Calculated properties

With r2SCAN+rVV10, we obtain for CoCp2 adsorbed on Si(100)-(2×1), with one F on each dimer atom (molecular adsorbate, areal density 0.85 nm⁻²) (remark: the gap nearly closes, so it's sensitive to the cell and method) an adsorbate net charge from Bader analysis of 0.61 e, an adsorption-induced vacuum level shift of -2.41 eV and a magnitude of the net Hirshfeld spin moment on the adsorbate of 0.37 μ_B.
With r2SCAN+rVV10 with HSE06 band edges, we obtain for the point defect Sn_S in stibnite antimony trisulfide [Pnma] (at the 4c position, 3 × Sb at ⟨d⟩ = 2.75 Å, Δμ = 0 for every species exchanged, relative to its elemental phase) (remark: not checked against measurements) a formation energy (E_F = E_g/2) of 1.56 eV and a preferred defect charge q with the electron chemical potential at mid-gap of 0.00 e.
With r2SCAN-D4/SMD//B3LYP-D4, we obtain for [Si(O)(OSiH3)3]⁻ + HF → [Si(O)F(OSiH3)2]⁻ + SiH3(OH) (in water) (1 M undissociated species in pure water, implicit solvent only) (remark: checked against only a few measurements; the continuum hydrates HF too weakly; continuum solvation is poor at so high a charge) a reaction Gibbs energy Δ_rG at 25 °C of -39.2 kJ/mol.
Calculations on the H_i-N_C complex in 3C-silicon carbide (3C polytype, charge 0, C2v symmetry, local vibrational mode: the 2nd highest of 4) with HSE06 at r2SCAN's lattice yield a harm. freq. of 1474 cm⁻¹.
With PBEsol on r2SCAN geometries, we obtain for the point defect Zr_Si in cubic Ni3Si (trinickel silicide) [Pm-3m] (remark: not checked against measurements) a solution energy of Zr relative to bulk Zr and bulk Si of 0.98 eV.
Calculations on the C_N-B_Si complex in sinoite (disilicon dinitride oxide) (charge -1, spin 1/2, about C1 symmetry, nucleus: O with 1 B at 1.49 Å and 1 Si at 1.59 Å, 2.56 Å from the atom with the most spin) with r2SCAN on HSE06 geometries (remark: in a test radical the isotropic part was over 25% off the all-electron value) yield a ¹⁷O Fermi contact term of -15.1 MHz and an anisotropic ¹⁷O hyperfine coupling constant b (A∥ = a + 2b) of -5.09 MHz.
Calculations on heavily Zr-doped In2O3 (Ia-3) with 1.56% substitution on the In sublattice (4.8×10²⁰ cm⁻³) (uncharged dopants in a regular array, each next to 6 oxygen atoms, r2SCAN lattice as before doping, point symmetry 2 at the dopant, SOC ignored) with DFT (r2SCAN) (remark: not checked against measurements; another form is close in energy, and other methods may prefer it) yield a rigid-band E_F − E_CBM of the pure host at equal electron concentration of 0.845 eV and a g(E_F) of the undoped host in the rigid-band model at equal electron concentration of 1.1e+21 per eV per cm³.
Calculations on the V_S + 2H defect close to the a-HfO2/1L-WS2 interface (1.5 Å from interface 1 in monolayer WS2) with HISS (remark: one site in one model; its depth differs with its charge; not checked against measurements) yield a total energy gain from adding 2 free H atoms, charge state 0 throughout of 5.79 eV and a binding energy (positive if bound) relative to 2 free H atoms (Fermi level at the CBM of monolayer WS2) of 5.11 eV.
With transition-state theory on PBEsol, we obtain for a single Co adatom on one layer of pseudomorphic Ru on Mo(110) (remark: not checked against measurements; the adatom is partly embedded, or the surface buckles under it; probably depends on the cell's size; the added element's arrangement is assumed; the prefactor is assumed, and may be tenfold off) a Γ_ex per path for adatom exchange with a surface atom at 25 °C of 3000 s⁻¹, a Γ_ex per path for adatom exchange with a surface atom at 100 °C of 280000 s⁻¹, a Γ_ex per path for adatom exchange with a surface atom at 250 °C of 5.4e+07 s⁻¹ and a Γ_ex per path for adatom exchange with a surface atom at 400 °C of 1.1e+09 s⁻¹.
With hybrid DFT (HSE06), we obtain for the Zr_Al-B_Al complex in 2H-aluminum nitride (charge state -1, S = 1, approximately Cs symmetry) (remark: sensitive to the k-mesh) a combined contribution of all aluminum atoms to the net spin magnetisation of 0.53 electrons, a combined contribution of all boron atoms to the net spin magnetisation of 0.02 electrons, a combined contribution of all nitrogen atoms to the net spin magnetisation of 0.48 electrons and a combined contribution of all zirconium atoms to the net spin magnetisation of 0.97 electrons.
Calculations on the V_Al-Hf_Al complex in corundum (alumina) (charge +2, spin 2, about C1 symmetry, nucleus: O with 3 Al at 1.89 to 1.96 Å, 3.22 Å from the atom with the most spin) with hybrid DFT (HSE06) (remark: the ground state is unsure) yield a ¹⁷O Fermi contact term of -12.8 MHz, an anisotropic ¹⁷O hyperfine coupling constant b (A∥ = a + 2b) of -30.8 MHz, a C_Q(¹⁷O) of -13.3 MHz, an EFG asymmetry parameter η of 0.24, a Voronoi spin population of the atom of 0.804 electrons and a s-projected spin magnetization within the atom's PAW sphere of 0.012 electrons.
Calculations on the gas-phase reaction Hf(MeCp)2(CH3)2 + cyclo[NHSiH2NHSiH2] → Hf(NHSiH2NHSiH2(cyclo[C(CH3)CHCHCHCH]))(MeCp)(CH3)2 (second reactant: a molecular model of a silazane ring of two Si; surface modeled: silicon nitride) with PW6B95-D3(BJ)//ωB97X-D3(BJ) (remark: not checked against measurements; the new group bends back onto the metal, which a surface may not allow; a structure keeps a stray imaginary mode) yield a ΔH_rxn at 298 K of 26.8 kJ/mol.
Calculations on oxygen vacancy (V_O) in amorphous indium gallium zinc oxide with In:Ga:Zn = 1:3:2 with HISS (remark: a learned potential made the glass; not checked against measurements) yield a standard deviation over samples of the long-range migration barrier from the deepest site, charge +2 of 0.25 eV.
With PBEsol ΔSCF on r2SCAN+rVV10 geometries, we obtain for a Cl atom (in Cl2MoO2; bonded to Mo; one of 2 alike) of reacted MoO2Cl2 (turned into Cl2FMoO2 (with F from the slab, on F and Sn)) on fluorinated rutile SnO2(110), with 4.7 terminal F and 4.7 bridging F per nm² (coverage 0.78 per nm²) (remark: not checked against measurements; other products may be lower) a Cl 2p3/2 binding energy minus that of Cl bonded to Mo in gaseous MoO2Cl2 of -1.86 eV.
With optB88-vdW//rev-vdW-DF2, we obtain for the reaction SiN(CH3)2* + H* → HN(CH3)2* + Si* on Co/Si-terminated CoSi2(110) (remark: the same calculation in rev-vdW-DF2 missed its lab check; the saddle is only one stage's, and another may be higher; DFT didn't follow the whole path) an E_a relative to separately adsorbed reactants of 1.13 eV.
Calculations on the H_i-V_P complex in zinc-blende gallium phosphide [F-43m] (charge -1, spin 1/2, about Cs symmetry, nucleus: Ga with 1 H at 1.59 Å and 3 P at 2.35 to 2.38 Å, 3.75 Å from the atom with the most spin) with hybrid DFT (HSE06) (remark: the isotropic part lacks core polarization) yield a ⁶⁹Ga isotropic hyperfine coupling of 292 MHz and an axial hyperfine coupling constant b of ⁶⁹Ga (with A∥ = a + 2b) of 14.0 MHz.
With DFT (r2SCAN), we obtain for a freestanding (111) thin film (t = 1.19 nm) of cubic Ag (silver) [Fm-3m] (5 layers of atoms, upper face decorated with ordered nitrogen adatoms (6.9 nm⁻²), J ∥ [10-1], T = 300 K) (remark: not checked against measurements; magnetic here, unlike the bulk, perhaps spuriously; functionals differ widely on its moments; the adsorbed layer is unstable against desorbing as molecules) a ballistic conductance per unit width at E − E_F = -0.2 eV of 7.99 G₀/nm, a ballistic conductance per unit width at E − E_F = -0.1 eV of 7.85 G₀/nm, a ballistic conductance per unit width at E − E_F = +0.1 eV of 8.84 G₀/nm and a ballistic conductance per unit width at E − E_F = +0.2 eV of 8.84 G₀/nm.
With DD-PBE0 on HSE06 geometries, we obtain for the H_i-Ge_Y complex in bixbyite yttrium oxide (charge -1, spin 1/2, on the Y site with 6 O at a mean 2.28 Å, about C1 symmetry, nucleus: O with 1 H at 0.99 Å and 3 Y at 2.28 to 2.38 Å, 3.23 Å from the atom with the most spin) (remark: this charge is never the stable one) a ¹⁷O Fermi contact term of -36.2 MHz, an anisotropic ¹⁷O hyperfine coupling constant b (A∥ = a + 2b) of -6.43 MHz, a C_Q(¹⁷O) of -6.98 MHz and a Voronoi spin population of the atom of 0.038 electrons.
Calculations on the reaction Si-O + H2 → Si-H + H-O of one molecule with one Si-O bond in amorphous SiO2 structure of typical density obtained via bond-switching moves (for the bond with the lowest-energy transition state found) with PBE0-D3(BJ) on r2SCAN+rVV10 geometries (remark: barely checked against measurements; the glass is a bond-switching model; probably about 0.2 eV too low, to judge by coupled cluster on molecules; the attacked bond doesn't fully break) yield an activation energy relative to the molecule's lowest-energy state next to the bond of 1.94 eV.
With harmonic transition-state theory on RPBE//rev-vdW-DF2, we obtain for the reaction Al(CH3CH(CH2)CH3)2(Cp)* → Al(CH3CH(CH2)CH3)(Cp)* + CH3CH(CH2)CH3* on Al-terminated NiAl(100) a log10 of the fraction of gas-phase collisions with the surface that lead to reaction at 300 °C of -8.4.
Calculations on an O atom (bonded to 1 In and 2 Ga; 3.27 Å from the defect) at interstitial H (charge -1; as a hydroxyl; nearest metals Ga at 2.3 Å, Ga at 2.4 Å, Ga at 2.6 Å, Ga at 3.0 Å and In at 3.3 Å) in amorphous indium-gallium oxide (1:2 In:Ga) with LAK on r2SCAN geometries (remark: such values missed their lab check; a learned potential made the glass; metals trap two of the electrons, and in HSE06 such forms are almost never as stable as charge +1) yield a ¹⁷O quadrupolar coupling constant C_Q of 3.81 MHz.
With DFT (r2SCAN), we obtain for an O atom (bonded to 2 In and 1 Ga; 3.28 Å from the defect) at an O vacancy (charge +2; the missing O was bonded to 2 In and 2 Zn; nearest metals Zn at 2.4 Å, In at 2.6 Å, Zn at 2.6 Å, In at 2.7 Å and In at 3.3 Å) in amorphous indium gallium zinc oxide with an atomic ratio of In:Ga:Zn = 5:1:3 (remark: not checked against measurements; a learned potential made the glass; includes a lasting rearrangement of the glass; without the cell's charged background, about 0.2 eV higher per unit of positive charge; with the core hole its sign may differ) a ΔE_B(O 1s, initial state) with respect to the pristine-film O average of -0.06 eV and an initial-state O 1s core-level binding energy shift relative to the same atom in the defect-free structure of -0.18 eV.
With hybrid DFT (HSE06), we obtain for the Ta_Hf-In_Hf complex in m-hafnium oxide (most stable geometry for each charge state) (remark: not checked against measurements) a (-1/0) thermodynamic transition level above the valence band edge of 4.78 eV, a pressure coefficient of the (0/-1) transition level relative to the valence band maximum of 18 meV/GPa and a rate of change with pressure of E_C − E_T for the (0/-1) level of -17 meV/GPa.
With binary-encounter-Bethe (BEB) theory on G0W0 levels//ωB97X-D3(BJ), we obtain for gaseous MgCl(OMe) (name: chloro(methoxo)magnesium) (remark: not checked against measurements) a total electron ionization cross section at 100 eV of 10.7 Å², a total electron ionization cross section at 200 eV of 8.34 Å², a total electron ionization cross section at 500 eV of 4.84 Å² and a total electron ionization cross section at 1000 eV of 2.92 Å².